DFT results

formula  symmetry  theory  result
La3Ir2Pd2Ge4  Immm  r2SCAN  states at the Fermi level per eV per atom of its element (La 5d) 0.87; states at the Fermi level per eV per atom of its element (La 4f) 0.092; states at the Fermi level per eV per atom of its element (Ir 5d) 0.31; states at the Fermi level per eV per atom of its element (Pd 4d) 0.21; states at the Fermi level per eV per atom of its element (Ge 4s) 0.017; states at the Fermi level per eV per atom of its element (Ge 4p) 0.43
La3AuAl3Sn2  P-62m  r2SCAN  states at the Fermi level per eV per atom of its element (La 5d) 0.68; states at the Fermi level per eV per atom of its element (La 4f) 0.083; states at the Fermi level per eV per atom of its element (Au 5d) 0.17; states at the Fermi level per eV per atom of its element (Al 3p) 0.28; states at the Fermi level per eV per atom of its element (Sn 5s) 0.023; states at the Fermi level per eV per atom of its element (Sn 5p) 0.29
LaSc2Mg  P4mm  r2SCAN  states at the Fermi level per eV per atom of its element (La 5d) 1.21; states at the Fermi level per eV per atom of its element (La 4f) 0.13; states at the Fermi level per eV per atom of its element (Sc 3d) 0.75
Zr2FeZn3  R-3m  r2SCAN  states at the Fermi level per eV per atom of its element (Zr 4d) 0.85; states at the Fermi level per eV per atom of its element (Fe 3d) 1.47; states at the Fermi level per eV per atom of its element (Zn 3d) 0.018
TiMnSb  Pnma  r2SCAN  states at the Fermi level per eV per atom of its element (Ti 3d) 0.45; states at the Fermi level per eV per atom of its element (Mn 3d) 0.29; states at the Fermi level per eV per atom of its element (Sb 5s) 0.006; states at the Fermi level per eV per atom of its element (Sb 5p) 0.051
Ti5MoIn2  I4/mmm  r2SCAN  states at the Fermi level per eV per atom of its element (Ti 3d) 0.74; states at the Fermi level per eV per atom of its element (Mo 4d) 0.19; states at the Fermi level per eV per atom of its element (In 5s) 0.008; states at the Fermi level per eV per atom of its element (In 5p) 0.23
Tl3AgU2Te6  C2/m  r2SCAN+rVV10  states at the Fermi level per eV per atom of its element (Te 5p) 0.052
Mn5Rh  Amm2  r2SCAN  states at the Fermi level per eV per atom of its element (Mn 3d) 0.47; states at the Fermi level per eV per atom of its element (Rh 4d) 0.35
Y2Cu2Ga  C2/c  r2SCAN  states at the Fermi level per eV per atom of its element (Y 4d) 0.71; states at the Fermi level per eV per atom of its element (Cu 3d) 0.079; states at the Fermi level per eV per atom of its element (Ga 4s) 0.029; states at the Fermi level per eV per atom of its element (Ga 4p) 0.35
NdPtGe2  Immm  r2SCAN  states at the Fermi level per eV per atom of its element (Nd 5d) 0.42; states at the Fermi level per eV per atom of its element (Pt 5d) 0.17; states at the Fermi level per eV per atom of its element (Ge 4s) 0.030; states at the Fermi level per eV per atom of its element (Ge 4p) 0.21
BaMg5Si2  Immm  r2SCAN  states at the Fermi level per eV per atom of its element (Ba 5d) 0.43; states at the Fermi level per eV per atom of its element (Si 3p) 0.24
Cu3CoS4  P-43m  r2SCAN  states at the Fermi level per eV per atom of its element (Cu 3d) 0.31; states at the Fermi level per eV per atom of its element (Co 3d) 0.45; states at the Fermi level per eV per atom of its element (S 3p) 0.49
Sr2Au6Si3  P-62m  r2SCAN  states at the Fermi level per eV per atom of its element (Sr 4d) 0.45; states at the Fermi level per eV per atom of its element (Au 5d) 0.13; states at the Fermi level per eV per atom of its element (Si 3p) 0.65
Sc3ZrSi8  Pmm2  r2SCAN  states at the Fermi level per eV per atom of its element (Sc 3d) 0.46; states at the Fermi level per eV per atom of its element (Zr 4d) 0.41; states at the Fermi level per eV per atom of its element (Si 3p) 0.19
Sr2GaBiSb  Pmmn  r2SCAN+rVV10  states at the Fermi level per eV per atom of its element (Sb 5p) 0.11
Y8S7  Fm-3m  r2SCAN  states at the Fermi level per eV per atom of its element (Y 4d) 0.85; states at the Fermi level per eV per atom of its element (S 3p) 0.083